Calculated properties

Q: What does DFT (r2SCAN) give for neutral antisite vanadium on the Sb sublattice in Sb2 Ti6 V1 (space group P-62m) (vs. pure elements, 27 atoms/cell)?
A: The defect formation energy is 2.63 eV.

Q: What does mBEEF give for a Hᵢ× center in C2 V3 (space group R-3c) (V-rich case, periodic cell with 40 atoms) (remark: doubtful: it includes the strain energy of another functional's geometry)?
A: The defect formation energy is 0.01 eV.

Q: What does SOGGA give for a Se_Te× center in Cd3 Hg1 Se3 Te1 (space group P3m1) (vs. pure elements, 32 atoms/cell) (remark: doubtful: it includes the strain energy of another functional's geometry)?
A: The defect formation energy is -0.16 eV.

Q: What does rMS-RPBEl give for a V_Pt× center (site 2 of 5) in Pt14 Rh1 W1 (space group P4/mmm) (vs. pure elements, 32 atoms/cell) (remark: doubtful: it includes the strain energy of another functional's geometry)?
A: The defect formation energy is 1.01 eV.

Q: What does DFT (PBEsol) give for an Al_Hf× center in Al3 Hf2 Pd1 (space group P6₃/mmc) (vs. pure elements, 36 atoms/cell)?
A: The defect formation energy is 0.75 eV.

Task: estimate the DFT (PBEsol) result for a V_Ta× center (site 1 of 3) in Nb1 Ta5 W6 (space group Immm) (vs. pure elements, 24 atoms/cell).
Answer: defect formation energy 5.09 eV

Task: estimate the r2SCAN+D3(BJ) result for a neutral Se vacancy (site 3 of 5) in Hf2Zr2SnSe10 (space group P-3m1) (45-atom cell, from the pure elements).
Answer: defect formation energy 3.56 eV

Task: estimate the DFT (r2SCAN) result for a neutral S vacancy in KNa2PO3S (space group Cm) (32-atom cell, from the pure elements).
Answer: defect formation energy 3.38 eV

Task: estimate the DFT (PBEsol) result for an Ag_P× center in Ag1 Cd3 P1 S6 (space group Cc) (vs. pure elements, 44 atoms/cell).
Answer: defect formation energy 3.12 eV

Task: estimate the DFT (r2SCAN) result for a V_Mg× center (next to 10 Mg, 1 Si and 1 Zn) in Mg14 Si1 Zn1 (space group P-6m2) (vs. pure elements, 32 atoms/cell).
Answer: defect formation energy 0.71 eV

Q: What does DFT (PBEsol) give for a V_Sc× center in Ni4 Rh1 Sc1 (space group F-43m) (vs. pure elements, 24 atoms/cell)?
A: The defect formation energy is 5.28 eV.

Task: estimate the DFT (PBEsol) result for a neutral F vacancy in RbCl2F (space group P4/mmm) (32-atom cell, from the pure elements).
Answer: defect formation energy 2.57 eV

Task: estimate the hybrid DFT (HSE06) result for an As_Sb× center (site 2 of 3) in As1 Ga7 Sb6 (space group Imm2) (vs. pure elements, 28 atoms/cell) (remark: doubtful: it includes the strain energy of another functional's geometry).
Answer: defect formation energy -0.29 eV

Task: estimate the r2SCAN+SOC result for neutral antisite vanadium on the W sublattice (site 3 of 3) in C1 N4 V2 W3 (space group P3m1) (vs. pure elements, 40 atoms/cell).
Answer: defect formation energy -2.84 eV

Task: estimate the DFT (PBEsol) result for a neutral Nb-on-Ge antisite in Ti3Nb2Ge3 (space group P63/mcm) (32-atom cell, from the pure elements).
Answer: defect formation energy 3.08 eV

Q: What does hybrid DFT (HSE06) give for a V_Ga× center (5-fold site) in Ga3 Sr3 Zn8 (space group P-1) (vs. pure elements, 28 atoms/cell) (remark: doubtful: it includes the strain energy of another functional's geometry)?
A: The defect formation energy is 1.10 eV.

Task: estimate the DFT (r2SCAN) result for a neutral P-on-Sb antisite in Ga3AlP3Sb (space group Pmm2) (32-atom cell, from the pure elements).
Answer: defect formation energy -0.83 eV

Q: What does hybrid DFT (HSE06) give for a Mg_Bi× center in a sheet of Bi1 Mg1 Zn1 (vs. pure elements, 24 atoms/cell) (remark: doubtful: it includes the strain energy of another functional's geometry)?
A: The defect formation energy is 1.15 eV.

Q: What does PET-OMAD-S (machine-learned potential) give for a V_H× center in Ba1 Ga1 Ge1 H1 (space group P3m1) (vs. pure elements, 36 atoms/cell)?
A: The defect formation energy is 0.45 eV.

Task: estimate the DFT (PBEsol) result for a V_Y× center in Ga1 N1 Y3 (space group Pm-3m) (vs. pure elements, 40 atoms/cell).
Answer: defect formation energy 2.11 eV

Task: estimate the DFT (PBEsol) result for a neutral Ga vacancy (site 1 of 2) in BaSrGa2Al2 (space group P4mm) (24-atom cell, from the pure elements).
Answer: defect formation energy 2.00 eV

Q: What does hybrid DFT (HSE06) give for a V_Ga× center (site 1 of 2) in Al1 As5 B2 Ga2 (space group R3m) (vs. pure elements, 30 atoms/cell) (remark: doubtful: it includes the strain energy of another functional's geometry)?
A: The defect formation energy is 2.70 eV.

Task: estimate the hybrid DFT (HSE06) result for a neutral O vacancy (site 5 of 6) in SrBiNO5 (space group P1) (32-atom cell, from the pure elements).
Answer: defect formation energy 3.94 eV

Q: What does hybrid DFT (HSE06) give for a V_Tl× center (site 1 of 2) in I4 S1 Tl6 (space group P4/mnc) (vs. pure elements, 44 atoms/cell) (remark: doubtful: it includes the strain energy of another functional's geometry)?
A: The defect formation energy is 1.87 eV.